r2SCAN gives a Ga atom (with a share of the trapped electrons; neighbours O at 1.88, 1.90 and 1.92 Å; nearest metal In at 2.58 Å; 1.55 Å from the defect) at an O vacancy with one H 4.2 Å away (charge -1; as H on metal; the missing O was bonded to 1 In and 3 Zn; the metals nearest to the vacant site are Ga at 1.5 Å, In at 1.8 Å, Zn at 2.5 Å, Zn at 2.6 Å and Zn at 3.3 Å) in amorphous indium gallium zinc oxide with an atomic ratio of In:Ga:Zn = 1:1:4 (remark: a learned potential made the glass; metals trap two of the electrons, and in HSE06 such forms are almost never as stable as charge +1) a change in atomic-sphere s occupancy Δns (same atom, with the defect minus without) of 0.11. r2SCAN gives an In atom (with a share of the trapped electrons; neighbours O at 2.16, 2.19, 2.27 and 2.32 Å; nearest metal In at 2.99 Å; 2.04 Å from the defect) at an O vacancy holding one H (charge -1; as H on metal; the missing O was bonded to 4 In; nearest metals In at 2.0 Å, In at 2.0 Å, In at 2.5 Å, In at 2.5 Å and Zn at 3.4 Å) in amorphous In-Ga-Zn oxide (In:Ga:Zn = 10:1:1) (remark: a learned potential made the glass; it may ionize in a larger cell; metals trap two of the electrons, and in HSE06 such forms are almost never as stable as charge +1) a change in atomic-sphere s occupancy Δns (same atom, with the defect minus without) of 0.13. r2SCAN predicts that a Ga atom (with a share of the trapped electrons; neighbours O at 1.89, 1.93 and 1.96 Å; nearest metal Ga at 2.63 Å; 1.49 Å from the defect) at an O vacancy (charge 0; the missing O was bonded to 3 Ga; nearest metals Ga at 1.5 Å, Ga at 1.5 Å, Ga at 2.4 Å, Ga at 3.0 Å and Ga at 3.0 Å) in amorphous In-Ga oxide (In:Ga = 1:2) (remark: a learned potential made the glass) has a change in atomic-sphere s occupancy Δns (same atom, with the defect minus without) of 0.08.